Simulation summary

compound & symmetry & case & functional & remark & frequency of the lowest Γ-point optical mode (negative values denote imaginary frequencies) [cm-1] \\
\hline
MnIn12 & Im-3 & - & SevenNet-l3i5 (machine-learned potential) & - & 21.98 \\
VWHf2C4 & R-3m & - & MACE-MPA-0 (machine-learned potential) & - & 73.16 \\
orthorhombic Mg$_{6}$Zn$_{4}$CdSi & #65 & - & PET-MAD-S 1.6 (machine-learned potential) & - & 24.11 \\
monoclinic Co$_{3}$PtNi$_{2}$ & #10 & - & PET-OMat-S (machine-learned potential) & - & 94.82 \\
orthorhombic Ti$_{6}$AlSn & #25 & - & PET-OMAD-S (machine-learned potential) & - & 98.27 \\
Sc3Rh2Pt & P4/mmm & - & PET-OMAD-S (machine-learned potential) & - & 76.31 \\
tetragonal Nb$_{2}$VAu$_{2}$ & #139 & - & PET-MAD-S 1.6 (machine-learned potential) & - & 86.75 \\
cubic CaPb$_{3}$ & #221 & -1% biaxial strain parallel to (001) & GGA-PBEsol & - & 41.07 \\
tetragonal Zn$_{7}$InN$_{2}$ & #123 & - & MACE-MPA-0 (machine-learned potential) & - & 18.13 \\
monoclinic Sn$_{5}$Se$_{7}$ & #12 & - & PET-OMat-S (machine-learned potential) & - & 15.24 \\
monoclinic C$_{10}$H$_{2}$Cl$_{2}$O$_{2}$S$_{2}$ & #14 & 4 GPa & PET-OMat-S+D3(BJ) (machine-learned potential) & - & 27.07 \\
orthorhombic Mn$_{5}$Co & #47 & - & MEAM (force field) & - & -91.82 \\
ScHI2 & R3m & - & rVV10 & - & 72.90 \\
monoclinic Ru$_{6}$AgCu & #12 & - & SevenNet-0 (machine-learned potential) & doubtful: it relaxed to a cell whose proportions differ from the given one's by over 8% & 51.86 \\
MnRu2In3 & P4/mmm & - & PET-OMat-S (machine-learned potential) & - & 72.90 \\
CoNi2Si2 & I4/mmm & - & SevenNet-0 (machine-learned potential) & - & -111.0 \\
tetragonal Cs$_{2}$ZnGeSe$_{4}$ & #125 & - & SevenNet-0 (machine-learned potential) & - & 18.35 \\
monoclinic Fe$_{5}$Co$_{3}$Ni$_{6}$ & #8 & - & EAM (force field) & - & 69.82 \\
trigonal Ag$_{7}$Sn$_{2}$ & #164 & - & PET-OMat-S (machine-learned potential) & - & 29.46 \\
cubic Ni$_{2}$CoGe & #216 & - & SevenNet-0 (machine-learned potential) & - & 153.5 \\
orthorhombic ordered Cd$_{0.25}$Hg$_{0.75}$S$_{0.75}$Se$_{0.25}$ & #38 & - & PET-MAD-S 1.6 (machine-learned potential) & - & 17.23 \\
orthorhombic ordered Ba$_{0.5}$Ca$_{0.5}$TiO$_{3}$ & #25 & - & rigid-ion Morse (force field) & doubtful & 88.13 \\
tetragonal YPdAl$_{5}$ & #123 & - & HISS+SOC & - & 139.4 \\
tetragonal Ta$_{6}$VCrMn$_{8}$ & #139 & - & PET-OMat-S (machine-learned potential) & - & 63.30 \\
tetragonal SrRhCuGe$_{2}$ & #119 & - & MACE-MPA-0 (machine-learned potential) & - & 64.54 \\
cubic Sc$_{2}$Pt$_{6}$B & #225 & - & MACE-MPA-0 (machine-learned potential) & - & 70.14 \\
C4H12Br4FeP & F-43m & - & rVV10 & - & 39.46 \\
trigonal Nb$_{4}$V$_{2}$Mo$_{3}$ & #164 & - & PET-OMat-S (machine-learned potential) & - & 109.4 \\
tetragonal Co$_{2}$PtAl$_{3}$ & #123 & - & GGA-PBEsol & - & 79.50 \\
TaNbN2 & Imm2 & - & GGA-PBEsol & - & 195.8 \\
ScIrSi3 & I4mm & - & PET-OMat-S (machine-learned potential) & - & 107.7 \\
rhombohedral ordered Hg$_{0.5}$Cd$_{0.5}$S & #160 & - & Stillinger-Weber (force field) & - & 74.46 \\